Simulation summary

Within r²SCAN, an O atom (bonded to 3 In; 2.01 Å from the defect) at interstitial H (charge -1; as a hydroxyl; nearest metals Zn at 2.4 Å, Zn at 2.6 Å, In at 2.8 Å, Zn at 3.2 Å and In at 3.3 Å) in amorphous InGaZnO4 with a low mass density of 5.53 g cm⁻³ (remark: such values missed their lab check; a learned potential made the glass; metals trap two of the electrons, and in HSE06 such forms are almost never as stable as charge +1) is found to have a quadrupole coupling C_Q of ¹⁷O of 4.55 MHz and a field-gradient asymmetry η of 0.86.